DFT results

formula	case	theory	remark	φ (uncoated substrate) [eV]
unmodified silver (111)	ordered monolayer of the thiol C11H24OS (R-SH → RS* + ½ H2, R = 11-hydroxyundecyl), molecules packed at 5.56 per nm², 2 to a cell	r²SCAN+rVV10 on rev-vdW-DF2 geometries	not checked against measurements	4.53
bare θ-TaN(0001), ending in Ta	ordered monolayer of the phosphonic acid C8H19O3P (R-PO(OH)2 → RPO3H* + ½ H2, R = octyl), 3.36 molecules per nm², 1 per cell	rev-vdW-DF2	not checked against measurements	5.30
pristine RuAl(110)	ordered monolayer of the phosphonic acid C6H7O3P (R-PO(OH)2 → RPO3* + H2, R = phenyl), molecules packed at 3.19 per nm², 2 to a cell	rev-vdW-DF2	not checked against measurements; r2SCAN+rVV10's magnetism here may be an artefact	4.94
bare Cu(110)	ordered monolayer of the phosphonic acid C6H7O3P (R-PO(OH)2 → RPO3H* + ½ H2, R = phenyl), 4.46 molecules per nm², 2 per cell	r²SCAN+rVV10 on rev-vdW-DF2 geometries	not checked against measurements	4.56
unmodified aluminum (111)	ordered monolayer of the thiol C11H24S (R-SH → RS* + ½ H2, R = undecyl), molecules packed at 3.63 per nm², 1 to a cell	r²SCAN+rVV10 on rev-vdW-DF2 geometries	not checked against measurements	4.17
unmodified titanium (0001)	ordered monolayer of the amine C8H19N (R-NH2 → RNH2*, R = octyl), molecules packed at 3.85 per nm², 2 to a cell	optB88-vdW on rev-vdW-DF2 geometries	not checked against measurements; r2SCAN+rVV10's magnetism here may be an artefact; noisy by about 0.05 eV	4.58
bare Rh(111)	ordered monolayer of the phosphonic acid C8H19O3P (R-PO(OH)2 → RPO3* + H2, R = octyl), 4.02 molecules per nm², 1 per cell	optB88-vdW on rev-vdW-DF2 geometries	not checked against measurements; noisy by about 0.05 eV	5.46
pristine RuO2(110)	ordered monolayer of the phosphonic acid C6H7O3P (R-PO(OH)2 → RPO3H* + H*, R = phenyl, H* on a surface anion), molecules packed at 3.4 per nm², 2 to a cell	BEEF-vdW on rev-vdW-DF2 geometries	not checked against measurements; r2SCAN+rVV10's magnetism here may be an artefact	5.79
bare Nb(110)	ordered monolayer of the carboxylic acid C9H18O2 (R-COOH → RCOO* + ½ H2, R = octyl), 5.21 molecules per nm², 2 per cell	r²SCAN+rVV10 on rev-vdW-DF2 geometries	not checked against measurements	4.67
unmodified nickel (111)	ordered monolayer of the phosphonic acid C11H25O4P (R-PO(OH)2 → RPO3H* + ½ H2, R = 11-hydroxyundecyl), molecules packed at 3.21 per nm², 1 to a cell	optB88-vdW on rev-vdW-DF2 geometries	not checked against measurements; noisy by about 0.05 eV	5.38